{"formula": "bare monoclinic HfO2(-111)", "case": "reaction MoCl5 → MoCl4* + Cl* (dissociative adsorption), 1.31 nm² cell", "xc": "r2SCAN+rVV10", "Bader charge of the reacting Hf atom at the transition state [e]": 2.69, "Bader charge of the reacting O atom at the transition state [e]": -1.03, "Bader charge of the reacting Mo atom at the transition state [e]": 2.23, "Bader charge of the reacting Cl atom at the transition state [e]": -0.68}
{"formula": "silanol-terminated SiO₂(101) in the α-cristobalite structure, α_OH = 4.9 OH/nm² (single silanols only)", "case": "reaction O-Hf(C5H5)(NMe2)2* + MeOH → O-Hf(C5H5)(NMe2)(OMe)* + HNMe2 (co-reactant's ligand exchange; following O-H* + HfCp(NMe2)3 → O-Hf(C5H5)(NMe2)2* + HNMe2; the grafted Hf is bonded to one O of the surface), in-plane supercell area 1.63 nm²", "xc": "r2SCAN+rVV10", "remark": "the saddle covers only part of the step", "Bader charge of the reacting Hf atom at the transition state [e]": 2.43, "Bader charge of the reacting N atom at the transition state [e]": -1.24}